formula  symmetry  theory  Vzz at the Bi nucleus [×10²¹ V/m²]  asymmetry parameter of the electric field gradient at Bi  unsigned quadrupole coupling constant (QCC) of Bi [MHz]  Bi NQR frequency ν_NQR (highest line) [MHz]  Vzz at the As nucleus [×10²¹ V/m²]  asymmetry parameter of the electric field gradient at As
Ba3BiAs  P21/c  r2SCAN+rVV10  -8.43  0.64  86.0  13.9  5.03  0.67